Simulation summary

Crystal, System, Functional, Remark, Result
aqueous-phase reaction of H2O with Si(OH)₃-SiH₂OH (Si cluster model) that breaks the Si-Si bond, "neat H₂O, associative path, 3 added explicit H₂O", ωB97M-V/SMD//B3LYP-D4, this method missed its lab check; the change with temperature is unreliable, "Gibbs energy barrier at 80 °C (largest rise from the reactants or any minimum reached first) 117.3 kJ/mol; log10 of the Eyring rate per bond in s⁻¹ (80 °C, in pure water) -4.5; Gibbs energy barrier at 160 °C (largest rise from the reactants or any minimum reached first) 133.2 kJ/mol; log10 of the Eyring rate per bond in s⁻¹ (160 °C, in pure water) -3.1"
the aqueous cleavage of the Ge-H bond of Ge(SiH3)2(OH)-H (a cluster model of SiGe) by F⁻, "3 further explicit waters, etchant at 1 mol/L, associative path", ωB97M-V/SMD//B3LYP-D4, this method missed its lab check; the change with temperature is unreliable; ωB97M-V's barriers for Ge and SiGe are far above those from measured etch rates, "Gibbs energy barrier at 80 °C (largest rise from the reactants or any minimum reached first) 156.4 kJ/mol; log10 of the Eyring rate per bond in s⁻¹ (80 °C, 1 mol/L of etchant) -10.3"
the aqueous cleavage of the Si-O bond of Si(OH)2-O in the ring Si(OH)2O(Si(OH)2O)3 (a cluster model of SiO2) by HF, "3 further explicit waters, etchant at 1 mol/L, associative path", ωB97M-V/SMD//B3LYP-D4, this method missed its lab check; the change with temperature is unreliable, "Gibbs energy barrier at 80 °C (largest rise from the reactants or any minimum reached first) 64.7 kJ/mol; log10 of the Eyring rate per bond in s⁻¹ (80 °C, 1 mol/L of etchant) 3.3"
Si-Si bond cleavage by aqueous HF in the SiH₂(OH)-Si(SiH₃)(GeH₃)₂ cluster model of SiGe, "plus 3 explicit H2O, etchant conc. 1 M, proceeding associatively", ωB97M-V/SMD//B3LYP-D4, this method missed its lab check; the change with temperature is unreliable, "Gibbs energy barrier at 80 °C (largest rise from the reactants or any minimum reached first) 69.6 kJ/mol; log10 of the Eyring rate per bond in s⁻¹ (80 °C, 1 mol/L of etchant) 2.6"